hafnium sulfide Hf2S in P6_3/mmc, #194, +1.5% (0001) biaxial strain; rSCAN; average DOS within approximately ±0.2 eV of the Fermi level 0.364 states/eV per atom; strain-induced change in total energy 5.759 meV/atom; half-trace of the in-plane stress tensor (compression negative) 3.579 GPa